Simulation summary

Q: What does DFT-PBEsol give for Cd2Hg2Zn2Se3S3 (No. 7) (2 + 2 superlattice)?
A: The avg. distance from Se to its 4 NNs is 2.576 Å and the avg. distance from S to its 4 NNs is 2.478 Å.

Q: What does DFT-PBE give for AgCuIn2Se2S2 (No. 5) (1 + 1 superlattice)?
A: The avg. distance from Se to its 4 NNs is 2.604 Å and the avg. distance from S to its 4 NNs is 2.485 Å.